DFT (r2SCAN) gives Cu₃S₂ (Cm) a volume per atom of 16.1 Å³/atom.
DFT (r2SCAN) gives Sn₃AuBa₃ (C2/m) a volume per atom of 36.2 Å³/atom.
DFT (r2SCAN) gives Zn₄Mg₃Ca (Pmma) a volume per atom of 19.5 Å³/atom.
DFT (r2SCAN) predicts that Ni₂S (Cmc2₁) has a volume per atom of 12.9 Å³/atom.